First-principles data

HISS gives the (110) surface of Sr4Mg3Ag in P4/mmm (5.7 Å film) a work function Φ of 2.63 eV.

HSE06 predicts that the (110) surface of Ta3Mo4Cr intermetallic in P4/mmm (film thickness 11.1 Å) has a work function Φ of 4.66 eV.

PBEsol gives a slab cut parallel to the (001) plane of RaCrS2 (radium chromium sulfide) (~9 Å thick, indexed on the ordered crystal's axes) a work function Φ of 2.90 eV.

EV93 gives the (10-10) surface of Ti3TaSn2 in P-3m1 (12.1 Å film) a work function Φ of 3.73 eV.

PBEsol gives the (101) surface of Ca5Zn4Ga intermetallic in P4/mmm (film thickness 14.2 Å) a work function Φ of 3.24 eV.

r2SCAN-L gives the (010) surface of Mg7Zn2Al2 in C2/m (8.2 Å film) a work function Φ of 3.51 eV.

HSE06 predicts that the (101) surface of Ta3WRu2 intermetallic in P4/mmm (film thickness 9.0 Å) has a work function Φ of 4.25 eV.

PBEsol predicts that ordered Hf0.5Zr2.5In2(110) in P4/mmm (film thickness 4.4 Å) has a work function Φ of 3.95 eV.

r2SCAN gives the (010) surface of Ta2NbW3 intermetallic in Cmmm (film thickness 6.8 Å) a work function Φ of 4.79 eV.

r2SCAN+rVV10 gives a neutral Sb vacancy (3-fold site) in a sheet of ScBiSb2Se6 (20-atom cell) (remark: doubtful) a work function Φ of 6.02 eV.

r2SCAN predicts that the (110) surface of HfAu5Zn4 intermetallic in P4/mmm (film thickness 6.6 Å) has a work function Φ of 4.53 eV.

HSE06 predicts that the (110) surface of Ti3S (titanium sulfide) in Cmcm (film thickness 9.4 Å) has a work function Φ of 3.22 eV.

SG4 gives the (11-20) surface of Ti2TaCu6 intermetallic in P6/mmm (film thickness 10.9 Å) a work function Φ of 4.76 eV.

r2SCAN+D3(BJ)-ATM predicts that the (10-10) surface of Sc3Zn4Si2 (scandium zinc silicide) in P-62m (film thickness 11.1 Å) has a work function Φ of 3.37 eV.

PBEsol gives a slab cut parallel to the (100) plane of MgCdZn4O6 (magnesium cadmium zinc oxide) (~13 Å thick ({001} of the parent tetragonal lattice), outermost Zn replaced by Ni) a work function Φ of 5.04 eV.

r2SCAN+SOC gives the (001) surface of Au5Ag2In3 intermetallic in C2/c (film thickness 7.7 Å) a work function Φ of 4.49 eV.

AM05 predicts that the (0001) surface of Ti3Nb2Al2 in R-3m (6.7 Å film) has a work function Φ of 2.92 eV.

r2SCAN+D3(BJ)-ATM predicts that the (110) surface of Ti2Mo2Ru intermetallic in I4/mmm (film thickness 6.5 Å) has a work function Φ of 4.53 eV.

PBEsol predicts that the (11-20) surface of Ba2Pt2Al intermetallic in R-3m (film thickness 6.5 Å) has a work function Φ of 2.40 eV.

optB88-vdW gives the (001) surface of TiVGe (titanium vanadium germanide) in I4/mmm (film thickness 20.8 Å) a work function Φ of 3.73 eV.

r2SCAN predicts that a (110) film of ScAuZnAl (about 9 Å thick, with Li for the outermost Zn) has a work function Φ of 3.26 eV.

PBEsol gives the (101) surface of Pd4AuCu in P4/mmm (10.7 Å film) a work function Φ of 4.96 eV.

r2SCAN+D3(BJ) gives Ti4SbN2S(11-20) in P-6m2 (film thickness 4.8 Å) a work function Φ of 3.80 eV.

r2SCAN+SOC predicts that the (110) surface of V3Ru intermetallic in Fm-3m (film thickness 10.4 Å) has a work function Φ of 4.69 eV.

PBEsol predicts that the (100) surface of Hf2ZrNi intermetallic in Pnma (film thickness 8.8 Å) has a work function Φ of 3.64 eV.

PBEsol predicts that the (101) surface of VMn5Ga4 intermetallic in P4/mmm (film thickness 11.1 Å) (remark: doubtful) has a work function Φ of 4.02 eV.

optB88-vdW gives a two-dimensional structure of WReSe2S2 (remark: doubtful) a work function Φ of 4.38 eV.

HSE06 gives the (110) surface of BaCd2 intermetallic in Imma (film thickness 8.8 Å) a work function Φ of 2.77 eV.

HSE06 predicts that the (10-10) surface of Ca2RuGa3 intermetallic in P63/mmc (film thickness 14.2 Å) has a work function Φ of 2.67 eV.

LDA gives the (100) surface of PdPtGe (palladium platinum germanide) in I-4m2 (film thickness 6.0 Å) (remark: doubtful: the k-mesh, or the interpolation on it, may be too coarse) a work function Φ of 4.90 eV.

HSE06 predicts that the (110) surface of TaNbCrRu intermetallic in P4mm (film thickness 4.4 Å) has a work function Φ of 4.43 eV.

PBEsol gives the (110) surface of LiCu2Si (lithium copper silicide) in Fm-3m (film thickness 4.0 Å) a work function Φ of 3.57 eV.